Calculated properties

ZrWTe8 (space group #89), (100) facet, film 6.5 angstroms in thickness; revPBE; E_vac − EF 4.39 eV
Sn3ZnO4 (space group #25), free-standing 2D crystal, thickness 1 layer; LAK (remark: doubtful); ionization potential (IP) 5.16 eV
Bi6Sb2Se11S, free-standing 2D crystal; PBEsol+D3(BJ); ionization potential (IP) 5.89 eV
chalcopyrite copper thiogallate (space group #122), (110) facet, film 5.6 angstroms in thickness; DFT (r2SCAN); ionization potential (IP) 5.65 eV